Calculated properties

formula  symmetry  system  theory  remark  result
c-Si  -  aluminum–gallium complex (Al_{Si}–Ga_{Si}), spin magnetic moments of 0 and 1 μB in charge states 0 and -1, respectively  HISS  such barriers missed their lab check, and real ones can be far lower  Marcus barrier for conduction-band electron capture by the 0 charge state 0.13 eV; Marcus barrier height for hole trapping at the defect with charge -1 0.06 eV
amorphous mixed oxide of indium, gallium and zinc in the atomic proportions 3:2:1  -  Zn atom (bonded to 5 O; 2.64 Å from the defect) at an O vacancy holding one H (charge -1; as H on metal; the missing O was bonded to 1 In, 2 Ga and 1 Zn; nearest metals Ga at 1.8 Å, In at 1.9 Å, Ga at 2.3 Å, Zn at 2.3 Å and Ga at 3.5 Å)  r2SCAN  such values missed their lab check; a learned potential made the glass; metals trap two of the electrons, and in HSE06 such forms are almost never as stable as charge +1  C_Q (e²qQ/h) of ⁶⁷Zn 13.3 MHz; asymmetry parameter of the nuclear quadrupole interaction 0.43
Ho-doped tetragonal (P42/nmc) Hf0.5Zr0.5O2 with Ho on 12.5% of cation sites and compensating vacancies on 3.12% of O sites  -  cell and ions relaxed to zero stress, single Hf14Zr14Ho4O62 SQS cell  PBEsol  not checked against measurements; the tetragonal cell is distorted, and is tetragonal only on average  mean optical dielectric constant 5.23
α-Al2O3  -  molybdenum substitutional on aluminum, spin magnetic moments of 2 and 1 μB in charge states -1 and -2, respectively  HSE06  such barriers missed their lab check, and real ones can be far lower  classical electron trapping barrier from configuration-coordinate potential energy curves, defect charge -1 before capture 0.16 eV; Marcus barrier for conduction-band electron capture by the -1 charge state 0.16 eV
amorphous Ga-Zn oxide (Ga:Zn = 1:5)  -  O atom (of a hydroxyl; neighbours Zn at 1.99 Å (which has 4 O), Zn at 2.00 Å (5 O), Zn at 2.07 Å (5 O); H at 1.008 Å; 1.01 Å from the defect) at interstitial H (charge +1; as a hydroxyl; nearest metals Zn at 2.4 Å, Zn at 2.5 Å, Zn at 2.5 Å, Zn at 2.6 Å and Zn at 2.8 Å)  LAK on r2SCAN geometries  such values missed their lab check; a learned potential made the glass; includes a lasting rearrangement of the glass  ¹⁷O NMR quadrupolar coupling parameter C_Q -4.05 MHz; asymmetry parameter of the nuclear quadrupole interaction 0.28
clean (10-10) facet of AlN  -  ordered monolayer of the phosphonic acid C18H39O3P (R-PO(OH)2 → RPO3H* + H*, R = octadecyl, H* on a surface anion), 2.59 molecules/nm², 2 per cell  rev-vdW-DF2  this kind of calculation missed its lab check; such changes were mostly too negative; protons moved, so the layer isn't quite the equation's product  work function change upon coating (vacuum level shift, no band bending) 1.05 eV
hydroxylated m-HfO2(-111) termination (per nm²: 2.3 terminal OH, 2.3 μ-OH, 2.3 H2O)  -  O atom (bonded to H and C; donating an H bond to O) of intact adsorbed acetic acid, 0.76 nm⁻² coverage  PBEsol ΔSCF on r2SCAN+rVV10 geometries  its lab check passed, but had no case like this; at best metastable, as a reacted form is lower  O 1s binding energy (referenced to the vacuum level of the adsorbate-free surface, calibrated to one measured line) 538.03 eV; O 1s binding energy shift relative to the substrate peak 3.15 eV
oxygen-vacancy–sulfur complex near the interface of an amorphous Al2O3 film on amorphous InGaZn4O7  -  in the amorphous Al2O3, 0.1 Å away from interface 1  HSE06  one site in one model; the defect moves or rebonds away from this site; its depth differs with its charge  net magnetic moment (spin only) in charge state +6 0.00 μ_B; closest-neighbor bond length of the S atom, to O, charge state +6 1.475 Å; q_IAO(S), charge state +6 1.67 e
a-GaZnO (Ga:Zn = 5:1)  -  O atom (bonded to 1 Ga and 2 Zn at 1.89 to 1.95 Å), pristine, quenched model 3  HSE06 on r2SCAN geometries  such values missed their lab check; a learned potential made the glass  ¹⁷O NMR quadrupolar coupling parameter C_Q 3.45 MHz
amorphous mixed oxide of indium, gallium and zinc in the atomic proportions 2:1:3  -  O atom (bonded to 2 In and 1 Zn; 3.53 Å from the defect) at an O vacancy holding two H (charge 0; as two H on metals; the missing O was bonded to 4 In; nearest metals In at 2.2 Å, In at 2.3 Å, In at 2.4 Å, In at 2.8 Å and Zn at 3.0 Å)  r2SCAN  such values missed their lab check; a learned potential made the glass  ¹⁷O NMR quadrupolar coupling parameter C_Q 3.94 MHz; asymmetry parameter of the nuclear quadrupole interaction 0.72
zinc-blende AlAs  F-43m  C on As's site next to interstitial H, charge -2, C2v symmetry, local vibrational mode: the 7th highest of 14, mostly of atoms other than the defect's H and C  r2SCAN  may lie within the host's longitudinal optical band  harmonic frequency 423 cm^-1
InAl3As4  P-43m, no. 215  gold substitutional on indium, alloy with an ordered atomic arrangement  G₀W₀@r2SCAN + r2SCAN relaxation energies  spin-orbit coupling matters here, and is left out; less sure for a partly filled d or f shell; a lower state may be missing; not converged with the cell's size; not checked against measurements  transition level ε(0/1-) measured from the VBM 0.78 eV
H2(ads) → 2 H(ads) on acac-covered Mo(321) (2.4 ligands nm⁻²)  -  1.67 nm² cell, acac: acetylacetonate  optB88-vdW//rev-vdW-DF2  the same calculation in rev-vdW-DF2 missed its lab check on clean surfaces' barriers  reverse reaction barrier with respect to separately adsorbed products 1.21 eV; transition-state energy relative to the gas-phase reactant -0.26 eV
vapor-phase ligand metathesis of ScHCl2 with BH3 giving ScH2Cl and BH2Cl  -  -  collision-limit rate theory on ωB97M-V//ωB97X-D3(BJ)  not checked against measurements; no saddle was found, and the real rate may be far lower; the pair may be trapped as a complex  upper-bound log₁₀[k∞(100 °C)/(cm³ molec⁻¹ s⁻¹)] -26.1; upper-bound log₁₀[k∞(200 °C)/(cm³ molec⁻¹ s⁻¹)] -22.4; upper-bound log₁₀[k∞(300 °C)/(cm³ molec⁻¹ s⁻¹)] -19.9; upper-bound log₁₀[k∞(400 °C)/(cm³ molec⁻¹ s⁻¹)] -18.2
freestanding (10-10)-oriented film of wurtzite AlN (P63mc, 6 cation layers thick)  -  3×2 cell, bare, 1 Lu_Al per 92 Å² cell, dopants in the second cation layer  r2SCAN+rVV10  not checked against measurements  solution energy (taking up rock-salt LuN and giving off wurtzite AlN) 1.452 eV per Lu; change in the vacuum level difference across the slab relative to the undoped slab (surface closer to the dopants minus surface farther away) -0.20 eV
reaction Pt(CH3)2(CO)2* + O* → Pt(CH3)2(CO)* + CO2* on the Pt(111) surface  -  -  optB88-vdW//rev-vdW-DF2  this method puts whole depositions too far uphill  ΔEr (each adsorbed species calculated separately) -0.44 eV
baddeleyite (ZrO2)  -  barium substitutional on zirconium, spin magnetic moments of 1 and 0 μB in charge states +1 and 0, respectively  DD-r2SCAN  the same atoms are lower as another defect  mass-weighted displacement ΔQ between charge states +1 and 0 2.53 amu^½ Å; largest shift in atomic position between the relaxed +1 and 0 charge states 0.32 Å
4H-SiC  P63mc, no. 186  boron–magnesium complex (B_{Si}–Mg_{Si}), 4H polytype, charge 0, spin 3/2, on the quasi-cubic site of Si and the quasi-cubic site of Si, about C1 symmetry, nucleus: C with 1 B at 1.77 Å and 3 Si at 1.89 to 1.90 Å, 2.62 Å from the atom with the most spin  HSE06  the ground state is unsure  A_iso(¹³C) 17.9 MHz; ¹³C anisotropic hyperfine parameter b (A∥ = a + 2b) 3.35 MHz; spin density integrated over the atom's Voronoi cell 0.106 electrons; s-projected spin magnetization within the atom's PAW sphere 0.009 electrons; l = 1 component of the spin population in the atom's PAW sphere 0.060 electrons
ScF3(100) at its sixfold site  -  reaction ScBr* + F* + HBr(g) → ScBr2* + HF(g) at a top Sc atom (originally bonded to 6 F), 1.62 nm² cell  ωB97M-V//r2SCAN+rVV10  not checked against measurements  energy of reaction for ligand uptake -0.01 eV
layer-doped Pca21 HfO2 (La cation fraction 12.5%, adjacent cation planes parallel to the ab plane filled in succession, charge compensated by vacancies on 3.12% of the O sublattice)  -  variable-cell relaxation to zero stress, Hf28La4O62 supercell  PBEsol  not checked against measurements; the polar phase is strongly distorted  mean optical dielectric constant 5.08
ZnTe (F-43m) with Ga replacing 1.56% of the Zn atoms (2.8×10²⁰ cm⁻³)  -  ordered neutral dopants, r2SCAN+rVV10 lattice parameters of the pristine host, spin-orbit coupling neglected  TASK on r2SCAN geometries  not checked against measurements  computed band centre of the majority-spin Ga s impurity band in the band gap above the VBM 1.81 eV; computed lower band edge of the majority-spin Ga s defect band within the gap, above EV 1.61 eV; computed upper band edge of the in-gap Ga s level (majority spin) above the VB edge 1.86 eV; fractional occupation of the majority-spin Ga s level within the gap 100 %; Ga projection of the majority-spin Ga s-like in-gap band 31 %
the reaction CH3OH* → CH2OH* + H* on Ir(211) precovered with 1.6 (MeCp) per nm²  -  1.82 nm² cell  rev-vdW-DF2  this method missed its lab check on clean surfaces' barriers; any barrier to entering the layer is left out  transition-state energy relative to the gas-phase reactant -0.19 eV
α-cristobalite SiO2(101) surface with 4.9 single silanol groups per nm²  -  band of the Mg-O stretch of OH2 bonded to Mg (one mode per cell) at the reacting site before the step Mg-O-H* + Hf(NMe2)4 → Mg-O-Hf(NMe2)3* + HNMe2 (earlier: MgCp2 binds at O-H and loses Cp as CpH, then H2O replaces the grafted group's Cp with OH, releasing CpH), 1.6 nm² surface cell  rev-vdW-DF2  other bonds also changed, which the equation doesn't show  mean length of the bonds involved in the stretch 2.010 Å
HfZrO4  Pc, no. 7  aluminum–nitrogen complex (Al_{Zr}–N_{O}), polar orthorhombic phase, Hf and Zr in alternate (001) planes, charge -1, spin 1/2, on the O site with 1 Hf and 2 Zr at a mean 2.11 Å, about C1 symmetry, nucleus: Zr with 6 O at 2.02 to 2.35 Å and 1 N at 2.25 Å, 2.25 Å from the atom with the most spin  HSE06  the isotropic part lacks core polarization  ⁹¹Zr anisotropic hyperfine coupling constant b (A∥ = a + 2b) -0.74 MHz